Simulation summary

According to r²SCAN, half-Heusler YPdSb (space group F-43m) (remark: another defect is cheaper) has a formation energy of the most stable exchange antisite pair of 6.74 eV.
At the r²SCAN level, cubic Mn₃InC (space group Pm-3m) shows a formation energy of the most stable exchange antisite pair of 2.31 eV.
At the r²SCAN+rVV10 level, rhombohedral BiScS₃ (space group R3c) shows a formation energy of the most stable exchange antisite pair of 0.52 eV.
According to r²SCAN, L21 Co₂TiAl has a formation energy of the most stable exchange antisite pair of 1.39 eV.
According to r²SCAN, AgMg2AlTe4 (space group I-42m) has a formation energy of the most stable exchange antisite pair of 0.32 eV.
At the r²SCAN+rVV10 level, Mg2Cd2Te3Se (space group C2) shows a formation energy of the most stable exchange antisite pair of 0.00 eV.
According to r²SCAN, tetragonal ThMn₂Ge₂ (space group I4/mmm) has a formation energy of the most stable exchange antisite pair of 2.85 eV.
At the r²SCAN level, cubic Hf₂TcCo (space group Fm-3m) shows a formation energy of the most stable exchange antisite pair of 0.20 eV.
According to r²SCAN, tetragonal ZnGa₂GeN₄ (space group I-42m) has a formation energy of the most stable exchange antisite pair of 0.42 eV.
According to r²SCAN, orthorhombic MnCoAs (space group Pnma) has a formation energy of the most stable exchange antisite pair of 1.24 eV.
According to r²SCAN, tetragonal YMn₂Si₂ (space group I4/mmm) has a formation energy of the most stable exchange antisite pair of 2.42 eV.
According to DFT-LDA, hexagonal Zr₆FeBi₂ (space group P-62m) (elements: metals) has a formation energy of the most stable exchange antisite pair of 1.68 eV.